Relaxed structures from a DFT study of interstitial Li at the P core of the 30° Shockley partial in GaP (F-43m)

They can include metastable forms and reference structures, such as a clean host or a free molecule. Learned potentials proposed many of the starting structures, and made any amorphous part.

The defect in the dipole's cell (Ga288LiP288, net moment 1 μB), relaxed in r2SCAN:
577
Lattice="20.6184 -18.908 0.9328 19.5518 18.908 -0.8187 0 0 15.4207" pbc="T T T"
P 12.021 9.059 -0.347
Ga 27.623 9.839 -0.271
P 16.534 5.896 -0.178
Ga 25.442 6.675 -0.195
P 18.742 9.035 -0.156
P 25.413 9.033 -0.197
Ga 14.267 9.832 -0.225
P 14.289 12.195 -0.198
Ga 16.598 3.537 -0.115
Ga 23.288 3.531 -0.092
P 23.224 5.889 -0.144
Ga 18.767 6.675 -0.144
Ga 20.971 9.818 -0.149
P 20.976 12.18 -0.113
Ga 16.532 12.973 -0.124
Ga 23.199 12.967 -0.139
P 23.233 15.33 -0.064
Ga 21.182 0.385 0.042
P 16.593 15.333 -0.04
Ga 18.834 16.133 -0.013
P 12.389 -0.421 0.107
Ga 14.572 0.379 0.052
Ga 25.827 -2.745 0.228
Ga 12.461 -2.785 0.275
P 30.426 -3.447 0.388
Ga 10.309 -6.009 0.462
Ga 30.409 -5.833 0.479
P 10.304 -3.686 0.47
P 8.07 -6.726 0.579
Ga 5.894 -2.772 0.7
Li 8.957 1.236 0.726
Ga 32.694 -2.7 0.827
P 6.002 -0.394 0.855
Ga 3.822 0.408 0.934
P 39.638 -0.407 1.065
Ga 37.436 0.397 1.121
P 32.867 -0.355 1.23
P 4.062 2.769 1.157
Ga 6.317 3.554 1.228
P 6.385 5.913 1.32
Ga 33.164 3.603 1.443
P 33.201 5.952 1.478
Ga 8.634 6.675 1.505
P 10.966 2.697 1.611
P 30.953 2.887 1.61
Ga 28.759 6.731 1.612
P 28.743 9.077 1.634
Ga 10.896 9.865 1.557
Ga 13.226 3.521 1.715
P 13.157 5.886 1.655
P 26.56 5.902 1.724
Ga 15.401 6.675 1.736
P 15.385 9.038 1.716
Ga 24.299 9.808 1.74
P 17.723 2.746 1.835
P 24.406 2.747 1.838
Ga 19.948 3.529 1.847
Ga 26.616 3.54 1.776
P 19.884 5.887 1.791
Ga 22.109 6.669 1.784
P 22.078 9.027 1.775
Ga 17.623 9.82 1.769
P 17.638 12.182 1.805
P 24.291 12.163 1.774
Ga 19.869 12.97 1.824
P 28.887 -0.391 1.882
Ga 24.536 0.388 1.935
P 19.921 15.332 1.906
Ga 22.149 16.132 1.888
P 15.646 -0.402 2.019
P 22.324 -0.404 1.97
Ga 17.857 0.39 1.98
P 18.01 -16.142 2.123
Ga 20.232 -15.344 2.092
P 20.233 -3.544 2.104
Ga 15.77 -2.76 2.129
Ga 22.457 -2.76 2.107
Ga 11.304 0.339 2.051
P 20.296 -12.983 2.166
Ga 15.863 -12.182 2.223
Ga 22.525 -12.194 2.176
P 15.868 -9.825 2.246
P 22.549 -9.833 2.202
Ga 24.784 -9.051 2.245
Ga 18.087 -9.043 2.204
P 18.067 -6.685 2.186
P 24.778 -6.689 2.218
Ga 20.29 -5.902 2.171
P 13.563 -3.555 2.211
P 26.973 -3.534 2.197
Ga 29.205 -2.708 2.238
Ga 30.939 0.629 2.242
Ga 13.609 -5.916 2.261
Ga 27.014 -5.895 2.287
P 9.196 -0.62 2.26
P 29.279 -9.856 2.39
Ga 11.418 -9.072 2.369
P 11.403 -6.722 2.396
P 31.534 -6.663 2.442
Ga 9.176 -2.923 2.396
Ga 6.952 -5.969 2.526
P 6.958 -3.622 2.59
Ga 33.787 -5.909 2.652
P 33.839 -3.547 2.736
Ga 36.104 -2.777 2.828
Ga 7.163 0.37 2.839
P 2.741 -0.405 2.857
Ga 0.539 0.402 2.913
P 36.336 -0.418 3.03
Ga 34.143 0.362 3.127
P 7.473 2.723 3.155
P 34.248 2.752 3.327
Ga 32.097 6.721 3.425
Ga 9.765 3.449 3.481
Ga 29.886 3.696 3.548
P 9.77 5.839 3.456
P 29.858 6.019 3.54
P 12.015 9.043 3.51
Ga 12.012 6.664 3.559
Ga 14.259 9.828 3.632
Ga 27.633 9.828 3.583
P 14.351 2.735 3.695
P 27.728 2.757 3.697
Ga 16.589 3.53 3.742
P 16.528 5.889 3.679
P 23.229 5.889 3.709
Ga 18.763 6.671 3.711
Ga 25.447 6.679 3.658
P 18.74 9.031 3.699
P 25.416 9.036 3.657
Ga 20.969 9.815 3.707
P 14.278 12.195 3.66
P 20.975 12.177 3.742
Ga 16.521 12.971 3.735
Ga 23.199 12.962 3.718
Ga 27.802 0.374 3.825
P 21.075 2.743 3.783
Ga 23.29 3.53 3.76
P 16.575 15.332 3.825
P 23.24 15.326 3.793
Ga 18.814 16.131 3.845
P 19.003 -0.402 3.902
P 25.606 -0.404 3.901
Ga 14.52 0.383 3.942
Ga 21.21 0.386 3.886
P 21.332 -16.138 4.013
Ga 23.569 -15.338 4.024
Ga 19.113 -2.759 4.022
Ga 16.902 -15.348 4.067
P 16.961 -12.984 4.134
P 23.639 -12.978 4.106
Ga 19.182 -12.195 4.101
P 19.199 -9.833 4.128
Ga 21.426 -9.048 4.126
P 21.411 -6.688 4.107
Ga 16.953 -5.907 4.115
Ga 23.642 -5.907 4.131
P 16.901 -3.549 4.051
P 23.588 -3.549 4.057
Ga 12.447 -2.786 4.143
Ga 25.817 -2.754 4.09
P 12.3 -0.425 4.062
Ga 25.879 -12.194 4.172
P 25.915 -9.828 4.187
Ga 14.758 -9.051 4.184
P 14.738 -6.696 4.172
P 28.171 -6.663 4.241
P 30.44 -3.443 4.238
P 12.546 -9.845 4.266
Ga 28.158 -9.039 4.291
Ga 10.279 -5.943 4.339
Ga 30.413 -5.83 4.332
P 8.066 -6.729 4.436
P 10.249 -3.577 4.368
Ga 5.915 -2.808 4.561
Ga 32.73 -2.732 4.669
P 6.072 -0.436 4.737
Ga 31.007 0.625 4.722
Ga 3.869 0.404 4.79
P 39.581 -0.406 4.932
Ga 37.379 0.398 5.002
P 4.073 2.766 5.011
P 33.057 -0.412 5.074
Ga 6.328 3.547 5.081
P 6.387 5.909 5.169
Ga 33.185 3.607 5.277
P 33.208 5.954 5.333
Ga 8.64 6.668 5.346
P 30.988 2.87 5.426
Ga 10.894 9.864 5.41
P 10.939 2.666 5.491
P 13.149 5.873 5.513
Ga 28.755 6.733 5.493
P 28.744 9.075 5.5
Ga 13.192 3.503 5.587
Ga 26.607 3.542 5.613
P 19.888 5.888 5.644
P 26.556 5.903 5.58
Ga 15.393 6.667 5.591
Ga 22.112 6.669 5.636
P 15.382 9.032 5.569
P 22.079 9.026 5.63
Ga 17.62 9.814 5.623
Ga 24.3 9.804 5.595
P 24.289 12.16 5.632
P 29.064 -0.34 5.728
P 17.732 2.747 5.686
P 24.4 2.746 5.694
Ga 19.955 3.531 5.699
P 17.636 12.176 5.657
Ga 19.866 12.966 5.676
Ga 22.139 16.131 5.736
P 15.701 -0.409 5.838
P 22.304 -0.406 5.838
Ga 17.897 0.391 5.814
Ga 24.506 0.387 5.814
P 19.915 15.328 5.754
Ga 20.221 -15.341 5.95
P 17.996 -16.141 5.982
P 20.29 -12.98 6.022
Ga 22.52 -12.188 6.033
P 18.067 -6.686 6.045
Ga 20.289 -5.903 6.028
P 13.588 -3.576 6.047
P 20.232 -3.546 5.964
P 26.995 -3.516 6.049
Ga 15.789 -2.769 5.973
Ga 22.454 -2.762 5.966
Ga 11.174 0.352 6.024
Ga 15.868 -12.18 6.077
P 15.87 -9.825 6.104
P 22.549 -9.827 6.058
Ga 18.089 -9.044 6.061
Ga 24.785 -9.043 6.103
P 24.784 -6.679 6.074
Ga 13.624 -5.934 6.107
Ga 27.023 -5.881 6.141
Ga 29.233 -2.676 6.086
P 29.279 -9.861 6.241
Ga 11.426 -9.098 6.204
P 11.422 -6.757 6.21
P 31.53 -6.664 6.298
Ga 6.954 -5.98 6.386
Ga 9.163 -2.905 6.38
Ga 33.781 -5.908 6.517
P 6.952 -3.633 6.469
P 33.825 -3.545 6.614
Ga 36.085 -2.765 6.695
P 2.723 -0.404 6.682
Ga 0.531 0.405 6.742
Ga 7.071 0.405 6.72
P 36.264 -0.402 6.924
Ga 34.054 0.421 7.048
P 7.457 2.737 7.017
P 9.152 -0.605 7.055
P 34.234 2.786 7.195
Ga 9.755 3.465 7.335
P 9.765 5.849 7.309
Ga 32.093 6.716 7.283
Ga 29.893 3.59 7.384
P 29.874 5.947 7.388
Ga 12.009 6.668 7.411
P 12.014 9.046 7.363
Ga 27.624 9.825 7.439
P 14.376 2.74 7.544
P 27.709 2.773 7.543
P 16.535 5.896 7.532
Ga 25.442 6.671 7.516
P 25.413 9.028 7.513
Ga 14.26 9.824 7.485
P 14.284 12.189 7.512
Ga 27.878 0.42 7.62
P 21.074 2.743 7.64
Ga 16.602 3.539 7.593
Ga 23.29 3.53 7.617
P 23.225 5.888 7.566
Ga 18.768 6.675 7.565
P 18.74 9.033 7.554
Ga 20.969 9.814 7.562
P 20.969 12.174 7.597
Ga 16.526 12.969 7.586
Ga 23.19 12.957 7.572
P 23.21 15.317 7.645
P 25.665 -0.392 7.729
P 16.585 15.33 7.671
Ga 18.823 16.131 7.698
P 12.476 -0.447 7.828
P 18.985 -0.401 7.771
Ga 14.632 0.395 7.754
Ga 21.193 0.385 7.753
P 21.331 -16.137 7.863
Ga 16.9 -15.343 7.93
Ga 23.568 -15.337 7.874
P 16.895 -3.548 7.913
P 23.596 -3.542 7.911
Ga 19.109 -2.759 7.881
Ga 25.826 -2.745 7.938
P 16.96 -12.98 7.993
P 23.638 -12.977 7.957
Ga 19.181 -12.192 7.959
Ga 25.882 -12.202 8.024
P 19.201 -9.831 7.985
P 25.914 -9.834 8.041
Ga 14.752 -9.055 8.043
Ga 21.427 -9.045 7.983
P 14.732 -6.698 8.035
P 21.415 -6.685 7.963
Ga 16.948 -5.907 7.974
Ga 23.646 -5.901 7.986
Ga 12.497 -2.815 7.985
P 12.535 -9.841 8.129
Ga 28.157 -9.043 8.143
P 28.167 -6.666 8.096
P 30.426 -3.447 8.098
Ga 10.321 -6.068 8.167
Ga 30.408 -5.832 8.189
P 10.35 -3.752 8.173
P 8.073 -6.742 8.289
Ga 5.864 -2.796 8.409
Ga 32.694 -2.7 8.538
P 5.897 -0.417 8.559
Ga 3.749 0.425 8.651
P 39.615 -0.408 8.779
Ga 37.42 0.398 8.834
P 32.869 -0.355 8.941
P 4.054 2.774 8.87
Ga 6.325 3.543 8.934
P 6.383 5.906 9.031
Ga 33.165 3.601 9.156
P 33.202 5.95 9.194
Ga 8.636 6.671 9.199
P 9.219 -0.609 9.327
P 10.99 2.699 9.316
P 30.953 2.886 9.322
Ga 28.76 6.728 9.324
P 28.745 9.073 9.347
Ga 10.894 9.865 9.264
Ga 13.22 3.533 9.431
P 13.164 5.895 9.361
P 26.56 5.901 9.436
Ga 15.404 6.68 9.445
P 15.387 9.041 9.425
Ga 24.303 9.811 9.449
P 17.731 2.748 9.543
P 24.406 2.747 9.549
Ga 26.616 3.539 9.488
P 19.888 5.89 9.5
Ga 22.112 6.672 9.494
P 22.082 9.03 9.485
Ga 17.624 9.821 9.48
P 17.636 12.182 9.515
P 24.297 12.169 9.48
Ga 19.867 12.968 9.535
P 28.887 -0.39 9.593
Ga 24.537 0.389 9.648
Ga 19.954 3.532 9.556
P 19.912 15.329 9.616
Ga 22.136 16.128 9.598
P 15.675 -0.402 9.724
P 22.326 -0.403 9.685
Ga 11.314 0.373 9.674
Ga 17.878 0.393 9.691
P 18.004 -16.141 9.835
Ga 20.225 -15.34 9.804
P 20.235 -3.544 9.819
Ga 15.786 -2.762 9.838
Ga 22.459 -2.759 9.82
P 20.292 -12.98 9.878
Ga 15.863 -12.183 9.936
Ga 22.521 -12.192 9.888
P 22.547 -9.831 9.914
Ga 18.088 -9.044 9.916
P 18.069 -6.686 9.901
P 24.777 -6.687 9.93
Ga 20.291 -5.902 9.883
P 13.584 -3.568 9.925
P 26.972 -3.533 9.907
Ga 29.205 -2.708 9.948
P 15.869 -9.827 9.961
Ga 24.783 -9.049 9.957
Ga 13.619 -5.927 9.972
Ga 27.013 -5.893 9.997
Ga 9.198 -2.899 10.024
Ga 30.94 0.628 9.954
P 29.278 -9.858 10.096
Ga 11.424 -9.087 10.082
P 11.415 -6.741 10.107
P 31.533 -6.664 10.151
Ga 6.961 -5.963 10.229
P 6.978 -3.61 10.281
Ga 33.786 -5.909 10.362
P 33.837 -3.548 10.447
Ga 7.217 0.382 10.351
Ga 36.102 -2.777 10.541
P 2.699 -0.409 10.568
Ga 0.51 0.405 10.628
P 36.333 -0.419 10.747
Ga 34.142 0.362 10.842
P 7.51 2.706 10.842
P 34.247 2.752 11.041
Ga 32.097 6.724 11.141
Ga 9.789 3.464 11.164
P 9.776 5.85 11.154
P 12.017 9.051 11.218
Ga 29.887 3.697 11.26
P 29.859 6.02 11.253
Ga 12.018 6.674 11.262
Ga 14.262 9.832 11.341
Ga 27.634 9.836 11.292
P 14.366 2.747 11.397
P 27.728 2.758 11.408
Ga 16.599 3.535 11.45
P 16.535 5.894 11.387
P 23.231 5.892 11.42
Ga 18.767 6.675 11.421
Ga 25.448 6.683 11.368
P 18.744 9.035 11.409
P 25.418 9.04 11.367
Ga 20.973 9.819 11.416
P 14.28 12.199 11.37
Ga 16.523 12.973 11.446
Ga 23.205 12.967 11.424
Ga 27.802 0.375 11.537
P 21.076 2.745 11.494
Ga 23.29 3.532 11.471
P 20.98 12.181 11.45
P 16.576 15.334 11.537
P 23.25 15.331 11.493
P 19.001 -0.4 11.622
P 25.607 -0.404 11.614
Ga 14.515 0.394 11.615
Ga 21.208 0.388 11.602
Ga 18.816 16.131 11.559
P 21.326 -16.136 11.724
Ga 23.563 -15.336 11.734
Ga 19.113 -2.758 11.736
P 12.298 -0.418 11.678
Ga 16.9 -15.348 11.781
P 16.961 -12.984 11.848
P 23.637 -12.977 11.817
Ga 19.181 -12.194 11.815
P 19.199 -9.832 11.841
Ga 21.425 -9.047 11.839
P 21.411 -6.687 11.82
Ga 16.952 -5.905 11.828
Ga 23.642 -5.906 11.843
P 16.9 -3.547 11.768
P 23.588 -3.548 11.77
Ga 12.447 -2.778 11.835
Ga 25.817 -2.754 11.802
Ga 25.88 -12.199 11.879
P 25.915 -9.832 11.897
Ga 14.758 -9.049 11.899
P 14.737 -6.694 11.891
P 28.17 -6.662 11.949
P 30.44 -3.443 11.948
P 12.545 -9.841 11.987
Ga 28.157 -9.037 11.995
Ga 10.275 -5.919 12.019
Ga 30.413 -5.83 12.041
P 10.241 -3.544 12.02
P 8.067 -6.719 12.143
Ga 5.925 -2.795 12.251
P 6.11 -0.421 12.312
Ga 32.73 -2.732 12.381
Ga 31.007 0.625 12.435
Ga 3.89 0.399 12.453
P 39.581 -0.407 12.655
Ga 37.379 0.398 12.72
P 4.079 2.759 12.713
Ga 6.336 3.527 12.744
P 33.056 -0.413 12.788
P 6.394 5.895 12.874
Ga 33.185 3.608 12.99
P 33.208 5.956 13.047
Ga 8.638 6.681 13.035
P 30.988 2.87 13.138
Ga 10.896 9.868 13.118
P 10.976 2.71 13.168
P 13.163 5.894 13.218
Ga 28.755 6.74 13.204
P 28.742 9.084 13.211
Ga 13.218 3.53 13.288
Ga 26.607 3.545 13.324
P 26.556 5.907 13.291
Ga 15.405 6.679 13.299
Ga 22.112 6.672 13.347
P 15.389 9.041 13.279
P 22.082 9.03 13.34
Ga 17.627 9.821 13.333
Ga 24.303 9.812 13.306
P 24.295 12.169 13.34
P 29.064 -0.341 13.439
P 17.73 2.748 13.398
P 24.4 2.748 13.405
Ga 19.953 3.531 13.411
P 19.888 5.89 13.355
P 17.643 12.182 13.367
Ga 19.875 12.971 13.386
Ga 22.159 16.134 13.443
P 15.66 -0.402 13.545
Ga 17.868 0.391 13.525
Ga 24.504 0.389 13.527
P 19.93 15.332 13.463
P 22.302 -0.405 13.552
Ga 11.177 0.377 13.594
P 17.996 -16.141 13.694
Ga 20.221 -15.341 13.663
P 20.291 -12.98 13.734
Ga 22.52 -12.189 13.745
Ga 20.288 -5.902 13.741
P 20.23 -3.544 13.678
Ga 15.772 -2.76 13.682
Ga 22.452 -2.761 13.678
Ga 15.868 -12.178 13.79
P 15.869 -9.823 13.818
P 22.55 -9.828 13.769
Ga 18.088 -9.042 13.773
Ga 24.786 -9.044 13.812
P 18.066 -6.684 13.759
P 24.785 -6.68 13.784
Ga 13.612 -5.916 13.817
P 13.565 -3.557 13.759
P 26.995 -3.517 13.76
Ga 29.234 -2.676 13.797
P 29.279 -9.852 13.947
Ga 11.417 -9.068 13.915
P 11.403 -6.718 13.917
Ga 27.024 -5.882 13.851
P 31.531 -6.661 14.008
Ga 9.166 -2.854 14.035
Ga 6.957 -5.958 14.094
Ga 33.783 -5.906 14.227
P 6.961 -3.609 14.166
P 33.826 -3.544 14.325
Ga 7.088 0.373 14.311
Ga 36.088 -2.765 14.407
P 9.202 -0.558 14.37
P 2.775 -0.402 14.38
Ga 0.567 0.402 14.45
P 36.266 -0.402 14.64
P 7.469 2.752 14.721
Ga 34.056 0.421 14.761
P 34.236 2.785 14.905
Ga 9.793 3.562 14.976
P 9.772 5.906 15.014
Ga 32.089 6.726 14.991
Ga 29.893 3.593 15.094
P 29.874 5.951 15.098
Ga 12.031 6.686 15.119
P 14.371 2.735 15.249
Ga 27.879 0.421 15.33
P 27.709 2.774 15.253
P 25.666 -0.392 15.439
P 21.071 2.743 15.352
P 18.968 -0.4 15.479
P 21.341 -16.139 15.571
Ga 16.902 -15.344 15.641
Ga 23.578 -15.342 15.582
P 16.882 -3.542 15.622
P 23.597 -3.542 15.621
Ga 19.099 -2.757 15.591
P 16.961 -12.981 15.704
P 23.644 -12.981 15.666
Ga 19.182 -12.193 15.67
Ga 25.886 -12.206 15.728
P 19.202 -9.832 15.695
P 25.917 -9.838 15.749
Ga 21.428 -9.045 15.694
P 14.722 -6.688 15.743
P 21.416 -6.685 15.673
Ga 16.941 -5.902 15.683
Ga 23.647 -5.902 15.696
P 12.528 -9.826 15.836
Ga 14.747 -9.046 15.752
P 28.168 -6.667 15.807
Ga 28.157 -9.044 15.854
